Task: estimate the r2SCAN result for Al3 Au4 Mg1 Sr2 (P-4m2).
Answer: real part ε1 of the complex permittivity for 633 nm light -13 and optical dielectric constant (imaginary part, 633 nm) 15

Q: What does r2SCAN give for Hf4ZnP (I422)?
A: The real part ε1 of the complex permittivity for 633 nm light is 2.8 and the optical dielectric constant (imaginary part, 633 nm) is 14.

Task: estimate the r2SCAN result for B29 Na2 (Imm2).
Answer: real part ε1 of the complex permittivity for 633 nm light 7.6 and optical dielectric constant (imaginary part, 633 nm) 2.9

Task: estimate the r2SCAN result for Sr2Cu3AgP4 (P-4m2).
Answer: real part ε1 of the complex permittivity for 633 nm light 1.7 and optical dielectric constant (imaginary part, 633 nm) 4.6